DFT results

We ran Stillinger-Weber (force field) on CdSeTe2Zn2 (space group P2) (remark: doubtful: it relaxed to a cell whose proportions differ from the given one's by over 8%) and found that its mean atomic volume is 26 Å³/atom.